| crystal | space group | system | functional | remark | mean phonon-defect scattering rate τ⁻¹ at 1.5 THz from the mass perturbation V_M alone [ns⁻¹] | mean phonon-defect scattering rate τ⁻¹ at 2 THz from the mass perturbation V_M alone [ns⁻¹] | mean phonon-defect scattering rate τ⁻¹ at 3 THz from the mass perturbation V_M alone [ns⁻¹] | mean phonon-defect scattering rate τ⁻¹ at 4 THz from the mass perturbation V_M alone [ns⁻¹] | mean phonon-defect scattering rate τ⁻¹ at 6 THz from the mass perturbation V_M alone [ns⁻¹] | mean phonon-defect scattering rate τ⁻¹ at 8 THz from the mass perturbation V_M alone [ns⁻¹] |
|---|---|---|---|---|---|---|---|---|---|---|
| cubic BAs | F-43m | Ge on As's site, charge -1, no free-carrier scattering, 1e20 defects/cm³ | PBEsol (partly with r2SCAN force constants) + T-matrix and Boltzmann transport | the same calculation in r2SCAN missed its lab check on dopants that give free carriers; the change in the bonds probably reaches beyond the atoms calculated | 0.00024 | 0.00083 | 0.0056 | 0.037 | 0.19 | 0.31 |